GdRbTe₄ [P4/nbm], (100)-oriented surface, thickness t = 10.1 Å by DFT-PBEsol → surface energy per unit area 0.43 J/m²
AgAuTa [P4/nmm], (110)-oriented surface, thickness t = 8.1 Å by HISS (remark: doubtful: it includes the strain energy of another functional's geometry) → surface energy per unit area 1.76 J/m²